LaPtP (I41md, no. 109) was studied in r2SCAN, where its volume equals 21 Å^3/atom.

Within r2SCAN, VOs2Be (Fm-3m, no. 225) is found to have a volume of 12 Å^3/atom.

Within r2SCAN, Ti4Ge2N3 (P-3m1, no. 164) is found to have a volume of 12 Å^3/atom.

ThZr3Sb (I4/mmm, no. 139) (spin polarization neglected) was studied in r²SCAN+rVV10, where its volume equals 26 Å^3/atom.